Calculated properties

1. amorphous SiO₂ with 4.1 OH per 100 Å² of surface, bis(ethylcyclopentadienyl)ruthenium adsorbed on a full inhibitor layer of pivalic acid (bound by tBuCOOH + OH* → C5H9O2* + H2O; 2.8 per nm²), less one molecule per cell,, supercell area of 1.45 nm²: transition-state theory on optB88-vdW//r2SCAN+rVV10 (remark: not checked against measurements; one patch of a glass that a learned potential made; the slab has a lower form; with estimated vibrations) Arrhenius Ea for molecular desorption at 250 °C 1.17 eV, base-10 logarithm of the rate constant for desorption of the intact molecule in s⁻¹ at 150 °C 4.2, base-10 logarithm of the rate constant for desorption of the intact molecule in s⁻¹ at 250 °C 6.9, base-10 logarithm of the rate constant for desorption of the intact molecule in s⁻¹ at 350 °C 8.7
2. amorphous InGaZnO4 of low density (5.53 g/cm³), In atom (bonded to 6 O; 3.02 Å from the defect) at interstitial H (charge -1; as a hydroxyl; nearest metals Zn at 2.3 Å, In at 2.6 Å, Zn at 2.9 Å, In at 2.9 Å and Ga at 2.9 Å): r2SCAN (remark: not checked against measurements; a learned potential made the glass; metals trap two of the electrons, and in HSE06 such forms are almost never as stable as charge +1; without the cell's charged background, about 0.2 eV higher per unit of positive charge; with the core hole its sign may differ) initial-state In 1s core-level binding energy shift relative to the In average in the defect-free film -0.56 eV, initial-state contribution to the In 1s binding energy shift, referenced to the same atom with no defect present -0.20 eV